Calculated properties

1. surface reaction chain-C6(ads) → CCCC(ads) + C2(ads) on Ru(0001), chain-C6: a chain of bare carbon atoms: optB88-vdW//rev-vdW-DF2 (remark: the same calculation in rev-vdW-DF2 missed its lab check) reaction barrier measured from the adsorbed reactant 1.36 eV
2. surface reaction SiClN(CH3)2(a) → SiN(CH3)2(a) + Cl(a) on the Si termination of hexagonal MoSi2(10-11): r²SCAN+rVV10//rev-vdW-DF2 (remark: the same calculation in rev-vdW-DF2 missed its lab check) reaction barrier measured from the adsorbed reactant 0.65 eV
3. Co(CH2CCH2)(CO)2* fragmentation step giving Co(CO)2* + CH2CCH2* on an Co(0001) slab: RPBE//rev-vdW-DF2 reaction barrier measured from the adsorbed reactant 0.31 eV
4. *Al(N(CH3)2)2Br → *Al(N(CH3)2)2 + *Br on γ-TiAl(110) (Al-terminated): r²SCAN+rVV10//rev-vdW-DF2 (remark: the same calculation in rev-vdW-DF2 missed its lab check; the slab's lower magnetic state isn't used) reaction barrier measured from the adsorbed reactant 0.38 eV, transition-state energy relative to the gas-phase reactant -2.69 eV